Simulation summary

| compound | symmetry | case | theory | result |
|---|---|---|---|---|
| ScGa3O6 | R3 | - | r²SCAN | volume 10.2 Å³/atom |
| BeAl3As3Te | Pmn21 | - | HSEsol | computed least direct gap 2.26 eV; computed band gap with spin-orbit coupling 2.07 eV; density 4.11 g/cm³; energy above competing phases 45 meV/atom |
| CuNbO3F | P-1 | - | r2SCAN+U | free path beyond which half of the heat is carried at 300 K by the Boltzmann equation in r2SCAN+U 26.7 nm; share of the heat-carrying phonons' scattering that is by four-phonon collisions at 300 K by the Boltzmann equation in r2SCAN+U 11.3 % |
| Mg11N | P-3m1 | - | phonons alone in r2SCAN, at 300 K | mean free path of electrons at 300 K in r2SCAN 14.4 nm |
| BeB2CN4 | Pmn21 | - | r²SCAN | volume 6.0 Å³/atom |
| BaSnGeSbAs | Pm | - | HSE | net magnetic moment 0.00 μB/atom |
| Y4Ni3HfO14 | R-3m | temperature: 300 | r2SCAN+U | lattice thermal conductivity along c at 300 K by the Boltzmann equation in r2SCAN+U 4.06 W/(m K) |
| AgScS2 | Pnma | - | r2SCANh | computed least direct gap 2.46 eV; computed band gap with spin-orbit coupling 2.23 eV; density 4.51 g/cm³; energy above competing phases 19 meV/atom |
| Ti4VB2S2 | Cmce | - | GGA-PBEsol | shear modulus 99 GPa; Young's modulus 251 GPa |
| TiC8 | P6/mmm | (0001) surface | r²SCAN | work function 3.46 eV |
| La2Ti2O7 | P21 | - | r2SCAN+U, quasi-harmonic to first order | mean linear thermal expansion at 300 K by r2SCAN+U 8.4 10⁻⁶/K; mean linear thermal expansion from 300 to 1000 K by r2SCAN+U 9.5 10⁻⁶/K; mean Grüneisen parameter at 300 K by r2SCAN+U 1.37; thermal pressure coefficient at 300 K by r2SCAN+U 3.48 MPa/K |
| CuBe4O5 | C2 | - | r2SCAN+U | shear modulus 89 GPa; Young's modulus 233 GPa |
| RbBa2Zr2N4F | I4/mmm | - | r²SCAN | density 5.24 g/cm³; cohesive energy 5.39 eV/atom |
| BaThN4 | C2 | - | GGA-PBEsol | volume 15.0 Å³/atom |
| KAgS | Cmcm | - | r2SCAN+rVV10 | shear modulus 8 GPa; Young's modulus 21 GPa |
| Cs2CuNbTe4 | C2 | - | r²SCAN | formation energy -0.85 eV/atom |
| PbHf(BO3)2 | R-3 | - | r²SCAN | formation energy -2.73 eV/atom |
| NbMoO4 | P-421m | - | r2SCAN+U | bulk modulus 219 GPa |
| ThOs2 | P63/mmc | - | r²SCAN | Fermi velocity 1.87 10⁵ m/s |
| TiNbO4 | P21 | - | r2SCAN+U | density 5.40 g/cm³ |
| V2B3 | Cmcm | - | phonons alone in r2SCAN, at 300 K | mean free path of electrons at 300 K in r2SCAN 8.6 nm |
| Cs2PdP2 | Cmcm | (010) surface | r2SCAN+rVV10 | surface energy 0.29 J/m2 |
| AgMg2AlS4 | I-42m | (110) surface | r²SCAN | surface energy 0.64 J/m2 |
| TlSbSe2 | P21/m | - | r2SCAN+rVV10 | formation energy -0.39 eV/atom |